compound  space group  case  functional  remark  result
As4SeS  P-3m1  -  rev-vdW-DF2  -  density of states within about 0.4 eV of the Fermi level 0.385 states/eV per atom
Br1 Cs3 I2  P4/mmm, tetragonal  -  GW (G₀W₀@PBEsol)  -  calculated smallest direct gap 5.967 eV
C1 Pb2 Se1 Te5  P3m1, trigonal  pressure: 2 GPa  rev-vdW-DF2  -  volume 27 Å³ per atom
hafnium zirconium titanium sulfide (Hf$_2$ZrTiS$_8$)  P2/m, monoclinic  +4.5% [010] uniaxial strain  PBE+D3(BJ)  -  energy relative to the unstrained cell 16.40 meV/atom; uniaxial stress, positive in tension 5.419 GPa
tantalum niobium nitride (Ta$_3$Nb$_5$N$_8$)  Imm2, orthorhombic  -  PBE  -  lattice constant a 2.979 Å; lattice constant b 22.36 Å; lattice constant c 5.157 Å; density 10.82 g/cm³; mean distance to the nearest neighbour 2.206 Å; shortest distance from Nb to its first shell of neighbours 2.215 Å
As1 Ga1 In2 N2  P3m1, trigonal  -  TPSS  -  density of states within about 0.2 eV of the Fermi level 0.087 states/eV per atom
calcium tungsten oxide (CaWO$_3$)  Pm-3m, cubic  -  LDA  -  density of states within about 0.2 eV of the Fermi level 0.328 states/eV per atom
CdF2  -  sheet, +1% biaxial strain in its plane  PET-OMat-S (machine-learned potential)  -  energy relative to the unstrained cell 1.291 meV/atom; mean in-plane stress, positive in tension 0.549 N/m
Al5 Ga1 P2 Sb4  Cm, monoclinic  +4.5% [010] uniaxial strain  mBJ  -  calculated smallest direct gap 0.884 eV
SrPbZr2O6  Pmm2  +1.6% biaxial strain in the (010) plane  HSE06  -  calculated band gap 4.7 eV
Ge1 Sc2 Te4  F222, orthorhombic  -  PBEsol  -  lattice constant a 8.219 Å; lattice constant b 8.221 Å; lattice constant c 11.52 Å; density 5.743 g/cm³; mean distance to the nearest neighbour 2.879 Å
Al1 As1 In2 P2  P3m1, trigonal  -  BLYP  -  bulk modulus 52 GPa
AgCuSnSe3  Cm  -  PBE+D3  -  volume 25 Å³ per atom
aluminum tantalum selenide (AlTaSe$_4$)  P-6m2, hexagonal  pressure: 1.5 GPa  PBE+D3(BJ)  -  volume 20 Å³ per atom
Ge1 Pt2 Si1  Pmn2$_1$, orthorhombic  pressure: 10 GPa  PBEsol  -  longest distance from Si to its first shell of neighbours 2.557 Å; change in volume -4.751 %
Co$_2$AgAl$_3$ intermetallic  Cm, monoclinic  pressure: 4.5 GPa  PBE  -  lattice constant a 9.112 Å; lattice constant b 2.801 Å; lattice constant c 6.492 Å; density 6.435 g/cm³; mean distance to the nearest neighbour 2.443 Å; shortest distance from Ag to its first shell of neighbours 2.502 Å
Cs4InVP4 (cesium indium vanadium phosphide)  I222  -  PBE  -  elastic Debye temperature 121.4 K
tungsten molybdenum manganese boride (WMoMnB$_2$)  Cmmm, orthorhombic  -  SevenNet-l3i5 (machine-learned potential)  -  shear modulus (Hill average) 116.5 GPa; Young's modulus (Hill average) 309.8 GPa
strontium titanium ruthenium oxide (Sr$_2$TiRuO$_6$)  I4/m, tetragonal  -1.5% [001] uniaxial strain  r²SCAN  -  density of states within about 0.2 eV of the Fermi level 0.203 states/eV per atom; spin polarisation near the Fermi level -100 %; largest spin moment on one atom 1.460 μB; energy relative to the unstrained cell 2.448 meV/atom; uniaxial stress, positive in tension -4.305 GPa
barium hafnium titanium oxide (BaHfTi$_2$O$_7$)  Imma, orthorhombic  -  r²SCAN  -  electron effective mass 0.96 electron masses
As2 Ga3 Sb1  Imm2, orthorhombic  under biaxial strain of -1.5% in the (001) plane  PBEsol  -  longest distance from Ga to its first shell of neighbours 2.623 Å; strain normal to the (001) plane 1.346 %
Br1 Cl1 Li1 Na1  R3m, rhombohedral  (0001) biaxial strain, ε$_∥$ = +3%, ε$_⊥$ = 0  PBE  -  energy relative to the unstrained cell 6.601 meV/atom; mean in-plane stress, positive in tension 1.492 GPa
Pb1 Se1 Sn1 Te1  P4/mmm, tetragonal  -3% [001] uniaxial strain  PBEsol  -  lattice constant a 4.390 Å; lattice constant c 6.045 Å; density 7.592 g/cm³; mean distance to the nearest neighbour 3.022 Å; shortest distance from Pb to its first shell of neighbours 3.022 Å; longest distance from Pb to its first shell of neighbours 3.104 Å
O4 S2 Sn2 Ti1 Zr1  I4mm, tetragonal  -  LDA  doubtful  static dielectric constant 63